the reaction SiH3SiH2* → SiH3* + SiH2* on Mo(321) | harmonic transition-state theory on optB88-vdW//rev-vdW-DF2 (remark: the same calculation in rev-vdW-DF2 missed its lab check on barriers; the barrier may be far too high, as the path may not begin at the reactant's lowest pose) | lg(k_rev/s⁻¹) at 300 °C, site-normalised, unit coverages: -2.9
alpha-quartz silica, V(Si)-V(O), μ_tot(q = -1) = 1 μB, μ_tot(q = -2) = 0 μB | DD-r2SCAN (remark: it has rearranged away from the named sites; such values missed their lab check) | E_em^vert (e⁻ capture, initial q = -1): 3.11 eV | vertical defect-to-conduction-band transition energy, initial charge -2: 6.02 eV | vertical transition energy for radiative hole capture, initial charge state -2: 4.56 eV | vertical optical ionization energy, hole to the valence band, initial charge state -1: 7.47 eV
underdense amorphous InGaZnO4 of density 4.75 g/cm³, Zn atom (bonded to 3 O; 3.20 Å from the defect) at interstitial H (charge +1; as a hydroxyl; nearest metals Ga at 2.4 Å, Zn at 2.5 Å, Zn at 2.7 Å, Zn at 2.7 Å and Zn at 3.2 Å) | LAK on r2SCAN geometries (remark: such values missed their lab check; a learned potential made the glass) | electric quadrupole interaction constant C_Q(⁶⁷Zn): 57.5 MHz
β-silicon nitride [P63/m, No. 176], Zr(Si), charge -1, spin 1/2, about Cs symmetry, nucleus: Si with 4 N at 1.65 to 1.75 Å, 3.06 Å from the atom with the most spin, mean of 2 alike | DD-PBE0 on HSE06 geometries | Voronoi spin population of the atom: 0.012 electrons
monoclinic hafnia, Al(Hf), charge 0, spin 1/2, about C1 symmetry, nucleus: Al with 6 O at 1.85 to 2.10 Å, part of the defect, 2.1 Å from the atom with the most spin | PBEsol on HSE06 geometries (remark: a lower, rearranged state exists) | ²⁷Al quadrupolar coupling constant: 5.16 MHz | Voronoi spin population of the atom: -0.006 electrons
bare Ru(0001), reaction C6H9* + H2 → hexyne + H* at a full inhibitor layer of 3-hexyne (bound by hexyne → C6H9* + ½ H2; 3.2 per nm²), 1.57 nm² cell | optB88-vdW//r2SCAN+rVV10 (remark: r2SCAN+rVV10 missed its lab check on layers' densities and losses; a barrierless path may exist; a higher saddle may lie on the way) | saddle-point energy relative to the isolated reactants: -0.20 eV | maximum activation energy from any minimum along the reaction path: 0.44 eV
H2O adsorbed on Si(111), with one F on each top Si atom, coverage 0.87 per nm², intact | RPA@PBEsol//r2SCAN+rVV10 (remark: not checked against measurements; an idealized termination) | adsorption energy E_ads (negative = exothermic): -0.14 eV
polar orthorhombic (space group No. 29) HfO2 co-substituted with Al (3.12% of cation sites) and Gd (3.12% of cation sites) plus compensating O-site vacancies (1.56% of O sites), unstressed, one Hf30AlGdO63 SQS, +P to −P along the lowest unconstrained path located, 32 f.u. switched | DFT-PBEsol (remark: not checked against measurements) | barrier height for polarization switching: 41.6 meV per formula unit
O-site N in amorphous Ga-Zn mixed oxide ([Ga]:[Zn] = 1:1), first shell of the O site before the defect is introduced: Ga at 1.80 Å, Zn at 1.85 and 1.96 Å | DFT-HSE06 (remark: a learned potential made the glass; not checked against measurements, and a related check on crystals missed; a single hole may be bound too weakly; one site in one model) | effective U of the defect: 0.46 eV
O3 on Cl-precovered Rh(111) (6.0 Cl/nm²), lateral cell area: 1.01 nm² | r2SCAN+rVV10//rev-vdW-DF2 (remark: the same calculation in rev-vdW-DF2 missed its lab check on clean surfaces; an adsorbed state may be short-lived; it may split as it lands; the slab's lower magnetic state isn't used) | E_ads (negative if bound): -2.48 eV